RPBE gives the (111) face of Cu3Au-type Pt3Ti (remark: on (111), nearest to Pt) a dissociative adsorption barrier of gas-phase H2 (RPBE) of 0.24 eV, a transition-state energy ETS for dissociative adsorption of H2 with the RPBE functional of 0.24 eV and a RPBE dissociative adsorption energy of H2 (adjacent fragments) of -0.43 eV.
RPBE gives the (100) face of antiperovskite InNSc3 (remark: on the Sc2N side of (100), next to Sc) a dissociative adsorption barrier of gas-phase H2 (RPBE) of 0.16 eV, a dissociation barrier of adsorbed H2 (RPBE) of 0.34 eV, a transition-state energy ETS for dissociative adsorption of H2 with the RPBE functional of 0.16 eV and a RPBE dissociative adsorption energy of H2 (adjacent fragments) of -1.31 eV.
RPBE gives the (110) face of Al4Co5Fe (P4/mmm) (remark: on (110), nearest to Co) a dissociative adsorption barrier of gas-phase H2 (RPBE) of 0.14 eV and a transition-state energy ETS for dissociative adsorption of H2 with the RPBE functional of 0.14 eV.
RPBE gives the (100) face of Ca3InO (Pm-3m) (remark: on the Ca2O side of (100), next to Ca) a dissociative adsorption barrier of gas-phase H2 (RPBE) of 0.545 eV and a transition-state energy ETS for dissociative adsorption of H2 with the RPBE functional of 0.54 eV.
RPBE predicts that the (102) face of In4Sb3Se (I-42m) (remark: on (102), next to In and Sb) has a dissociative adsorption barrier of gas-phase H2 (RPBE) of 1.226 eV, a transition-state energy ETS for dissociative adsorption of H2 with the RPBE functional of 1.23 eV and a RPBE dissociative adsorption energy of H2 (adjacent fragments) of 0.55 eV.
RPBE predicts that the (0001) face of aluminum diboride (P6/mmm) (remark: on (0001), nearest to Al) has a dissociative adsorption barrier of gas-phase H2 (RPBE) of 0.417 eV and a transition-state energy ETS for dissociative adsorption of H2 with the RPBE functional of 0.42 eV.
RPBE predicts that the (103) face of C3Ta2Ti (Immm) (remark: on (103), next to C and Ta) has a dissociative adsorption barrier of gas-phase H2 (RPBE) of 0.682 eV, a transition-state energy ETS for dissociative adsorption of H2 with the RPBE functional of 0.68 eV and a RPBE dissociative adsorption energy of H2 (adjacent fragments) of 0.46 eV.
RPBE gives the (100) face of NNd3Zn (Pm-3m) (remark: on the Nd2N side of (100), next to Nd) a dissociative adsorption barrier of gas-phase H2 (RPBE) of 0.186 eV, a dissociation barrier of adsorbed H2 (RPBE) of 0.28 eV, a transition-state energy ETS for dissociative adsorption of H2 with the RPBE functional of 0.19 eV and a RPBE dissociative adsorption energy of H2 (adjacent fragments) of -0.90 eV.
RPBE predicts that the (100) surface of ThS (Fm-3m) (remark: on (100), next to Th) has a dissociative adsorption barrier of gas-phase H2 (RPBE) of 0.376 eV and a transition-state energy ETS for dissociative adsorption of H2 with the RPBE functional of 0.38 eV.
RPBE gives the (010) face of lanthanum cuprate (Cmce) (remark: on (010), next to La and O) a dissociative adsorption barrier of gas-phase H2 (RPBE) of 0.17 eV, a dissociation barrier of adsorbed H2 (RPBE) of 0.29 eV, a transition-state energy ETS for dissociative adsorption of H2 with the RPBE functional of 0.17 eV and a RPBE dissociative adsorption energy of H2 (adjacent fragments) of -0.10 eV.
RPBE gives the (01-11) face of In3Pt2 (P-3m1) (remark: on (01−11), next to Pt) a dissociative adsorption barrier of gas-phase H2 (RPBE) of 0.46 eV, a transition-state energy ETS for dissociative adsorption of H2 with the RPBE functional of 0.46 eV and a RPBE dissociative adsorption energy of H2 (adjacent fragments) of 0.25 eV.
RPBE predicts that the (001) face of GeSbTi (P4/nmm) (remark: on (001), next to Sb and Ti) has a dissociative adsorption barrier of gas-phase H2 (RPBE) of 1.22 eV, a transition-state energy ETS for dissociative adsorption of H2 with the RPBE functional of 1.22 eV and a RPBE dissociative adsorption energy of H2 (adjacent fragments) of 1.03 eV.
RPBE predicts that the (010) face of CrB-type strontium monosilicide (Cmcm) (remark: on (010), next to Si and Sr) has a dissociative adsorption barrier of gas-phase H2 (RPBE) of 0.38 eV, a transition-state energy ETS for dissociative adsorption of H2 with the RPBE functional of 0.38 eV and a RPBE dissociative adsorption energy of H2 (adjacent fragments) of 0.03 eV.
RPBE gives the (001) face of AsCa3P2Pd2 (Cmcm) (remark: on the CaPd side of (001), nearest to Pd) a dissociative adsorption barrier of gas-phase H2 (RPBE) of 0.12 eV.
RPBE predicts that the (010) face of In2IrLa (Cmcm) (remark: on (010), nearest to In and La) has a dissociative adsorption barrier of gas-phase H2 (RPBE) of 0.34 eV and a transition-state energy ETS for dissociative adsorption of H2 with the RPBE functional of 0.34 eV.
RPBE gives the (010) face of HgMg2Te3 (Cc) (remark: on (010), next to Hg and Te) a dissociative adsorption barrier of gas-phase H2 (RPBE) of 1.29 eV, a transition-state energy ETS for dissociative adsorption of H2 with the RPBE functional of 1.29 eV and a RPBE dissociative adsorption energy of H2 (adjacent fragments) of 0.95 eV.